{"compound": "MgSnGe2O6", "space_group": "R3, rhombohedral", "system": "isolated sheet, 1 ML", "method": "r²SCAN+rVV10", "cleavage energy Ecl [J/m2]": 0.2}
{"compound": "KReO4 (potassium perrhenate)", "space_group": "C2/c, monoclinic", "system": "Sr-for-K substitution, 1-in-4 replacement", "method": "r²SCAN0", "calculated width of the largest electronic gap close to EF [eV]": 4.180, "calculated E_gap (HOMO-LUMO) [eV]": 0.000, "total magnetic moment per cell [μ_B]": 1, "maximum site-projected spin moment [μ_B]": 0.430}